{"compound": "amorphous Ge46Te24As17Se13", "method": "r2SCAN with HSE06's shift", "remark": "a learned potential made the glass", "index of refraction (n) for 1550 nm light": 4.373}
{"compound": "amorphous Se43Ge37As20", "method": "r2SCAN with HSE06's shift", "remark": "a learned potential made the glass", "index of refraction (n) for 1550 nm light": 3.349}
{"compound": "amorphous Se75Ge11Sb9Si5", "method": "r2SCAN with HSE06's shift", "remark": "a learned potential made the glass", "index of refraction (n) for 1550 nm light": 2.596}
{"compound": "amorphous Te38Se37As25", "method": "r2SCAN with HSE06's shift", "remark": "a learned potential made the glass", "index of refraction (n) for 1550 nm light": 3.599}
{"compound": "amorphous Ge38Te25Se23S14", "method": "r2SCAN with HSE06's shift", "remark": "a learned potential made the glass", "index of refraction (n) for 1550 nm light": 3.379}
{"compound": "amorphous Sb40Te52S8", "method": "r2SCAN with HSE06's shift", "remark": "a learned potential made the glass", "index of refraction (n) for 1550 nm light": 4.809}
{"compound": "amorphous Se92As8", "method": "r2SCAN with HSE06's shift", "remark": "a learned potential made the glass", "index of refraction (n) for 1550 nm light": 2.651}
{"compound": "amorphous Te48Si35Se17", "method": "r2SCAN with HSE06's shift", "remark": "a learned potential made the glass", "index of refraction (n) for 1550 nm light": 2.657}
{"compound": "amorphous Se57As22S21", "method": "r2SCAN with HSE06's shift", "remark": "a learned potential made the glass", "index of refraction (n) for 1550 nm light": 2.613}
{"compound": "amorphous Te59Se35Ge6", "method": "r2SCAN with HSE06's shift", "remark": "a learned potential made the glass", "index of refraction (n) for 1550 nm light": 4.302}
{"compound": "amorphous Se55Ge25In20", "method": "r2SCAN with HSE06's shift", "remark": "a learned potential made the glass", "index of refraction (n) for 1550 nm light": 3.220}
{"compound": "amorphous Se53Sb34As13", "method": "r2SCAN with HSE06's shift", "remark": "a learned potential made the glass", "index of refraction (n) for 1550 nm light": 3.392}